According to PBE+D3(BJ), rhombohedral HgPbSeTe (R3m, #160) (remark: doubtful: the gap is so narrow that the bands may be inverted) has a mh* (harmonic average over directions) of 0.724 m₀.

At the PBEsol level, monoclinic TiRuNi2Si8 (P2/m, #10) (pressure: 2 GPa) shows an atomic volume of 13.9 Å³ per atom.

According to PBEsol, orthorhombic Li2CoNiO4 (Imma, #74) (initial structure: Imma, form 1) has a formation energy of -1.48 eV/atom.

According to PBE, orthorhombic CoNiGe2 (Pmc2_1, #26) (biaxially strained by +1.5% in the (100) plane, cell otherwise fixed) has a density of states within about 0.2 eV of the Fermi energy of 0.408 states/eV per atom, an E_strained − E_unstrained of 5.738 meV per atom and a half-trace of the in-plane stress tensor (compression negative) of 4.413 GPa.